Computed values

the third intermediate in the aqueous cleavage of the W-O bond of WO2(OH)-OWO2OH (a cluster model of WO3) by H3PO4, 4 further explicit waters, etchant at 1 mol/L, a path on which the metal first binds the new group; at this point: with the bond whole and a new group other than water on the metal by B3LYP-D4/C-PCM -> W–O distance to the leaving group 2.255 angstrom
third saddle point along the reaction path for W–O bond rupture by HBr in water-solvated WO2(OH)-OWO2OH (cluster model for WO3), 3 further explicit waters, etchant at 1 mol/L, its parts already together, a path on which the metal first binds the new group; at this point: W-O breaks by B3LYP-D4/C-PCM -> W–O distance to the leaving group 3.297 angstrom, abs(ν_imag) 74 cm-1